a-InGaZnO₄ (cooling rate 3 K/ps), In atom (bonded to 6 O; 3.99 Å from the defect) at interstitial H (charge -1; as H on metal; nearest metals Zn at 1.5 Å, Ga at 2.5 Å, Ga at 2.7 Å, In at 2.9 Å and Ga at 3.0 Å) by LAK on r2SCAN geometries (remark: such values missed their lab check, which had only other elements; a learned potential made the glass; usually not the lowest form at this charge; includes a lasting rearrangement of the glass) -> quadrupole coupling C_Q of ¹¹⁵In 160 MHz